Calculated properties

Ca3Ta2O8 in I41/a, interstitial Ag / the study of a defect (r²SCAN, against HSE06's band edges) / defect's formation energy in mid-gap, under the growth that favours it: 3.46 eV / interstitial's formation energy in mid-gap, from its element: 3.46 eV
ordered Ba0.75Sr0.25Si2O2N2 in P1, lithium at an interstitial site / the study of a defect (r²SCAN, against HSE06's band edges, with one trapped carrier's self-interaction removed) / defect's formation energy in mid-gap, under the growth that favours it: 0.42 eV / interstitial's formation energy in mid-gap, from its element: -0.73 eV
MgB9N in R-3m, interstitial Fe / the study of a defect (r²SCAN, against HSE06's band edges) / defect's formation energy in mid-gap, under the growth that favours it: 4.38 eV / interstitial's formation energy in mid-gap, from its element: 4.10 eV
ZnIn4P4S in R3m, arsenic atom occupying a sulfur lattice site / the study of a defect (r²SCAN+rVV10, against HSE06's band edges) / defect's formation energy in mid-gap, under the growth that favours it: -0.14 eV